Calculated properties

Calculations on triclinic Cu3Al20Sb21 [P1] with HSE06 yield a calculated least direct gap of 1.34 eV and a calculated band gap with spin-orbit coupling of 1.00 eV. Calculations on the (100) face of tetragonal MgNi3Pd4 [P4/mmm] with PBEsol yield a surface energy of 1.92 J/m². With HSE06, we obtain for tetragonal Hf2ZrO6 [P4_2/mnm] a calculated least direct gap of 5.52 eV, a density of 7.94 g/cm³ and an energy above competing phases of 39 meV/atom. With r²SCAN, we obtain for monoclinic TiPt [P2_1/m] (remark: the magnetic order is undecided) a net moment of 0.00 μB per atom. With r²SCAN, we obtain for Li2(B2H7)(BH4) [P1] a density of 0.72 g/cm³, an energy above competing phases of 39 meV/atom and a cohesive energy of 3.23 eV/atom. With r2SCAN+rVV10, we obtain for rhombohedral Y2Ni2S5 [R3] a density of 4.11 g/cm³, an energy above competing phases of 61 meV/atom, a cohesive energy of 5.28 eV/atom and a states at Fermi level of 0.10 per eV per atom. Calculations on CoNiGe [P63/mmc] with r²SCAN yield a calculated band gap of 0.00 eV. With r2SCAN+rVV10, we obtain for tetragonal BeAl2Ge2As4 [P-42_1m] an energy of formation of -0.35 eV per atom. With r²SCAN, we obtain for rhombohedral CuVO2 [R-3m] (remark: the magnetic order is undecided) a net moment of 0.00 μB per atom. With r²SCAN, we obtain for orthorhombic Zn2SbN3 [Imm2] a net moment of 0.00 μB per atom. As measured, VO(OH) (Pnma) has a density of 4 g/cm³ (montroseite). Calculations on orthorhombic VO(OH) [Pnma] with r2SCAN+U yield a density of 3.96 g/cm³. Calculations on orthorhombic CsBaBi [Pnma] with r2SCAN+rVV10 yield a density of 5.38 g/cm³, an energy above competing phases of -40 meV/atom and a cohesive energy of 2.78 eV/atom. With r2SCAN+rVV10, we obtain for rhombohedral Sn2BiF [R-3m] a density of 8.07 g/cm³, an energy above competing phases of 288 meV/atom, a cohesive energy of 3.22 eV/atom and a states at Fermi level of 0.25 per eV per atom. With r²SCAN, we obtain for cubic Sc3GaN4 [P-43m] a density of 3.96 g/cm³, an energy above competing phases of 328 meV/atom and a cohesive energy of 5.73 eV/atom. With r²SCAN, we obtain for monoclinic Ba2GaSe3 [C2/m] an energy of formation of -1.79 eV per atom. With r²SCAN, we obtain for orthorhombic SrCa2H6 [Pnma] an energy of formation of -0.66 eV per atom.